beta-Y2Si2O7 in C2/m, (110) surface, 10.7 Å film by DFT (PBEsol) → surface energy 1.04 J/m2
monoclinic Ni8GeSi3 in Pm, No. 6 by DFT (PBEsol) → density of states within about 0.4 eV of the Fermi level 0.429 states/eV per atom
hexagonal MoSeTe in P63mc, No. 186 by PET-OMat-S+D3(BJ) (machine-learned potential) → lowest optical phonon at the zone centre (negative if imaginary) 28.06 cm⁻¹
monoclinic Al4GaIn2PAs6 in Cm, No. 8 by DFT (PBE) → density 4.263 g/cm³, mean distance to the nearest neighbour 2.478 Å, lattice constant a 13.64 Å, lattice constant b 4.120 Å, lattice constant c 12.37 Å, β of the conventional cell 95.88 °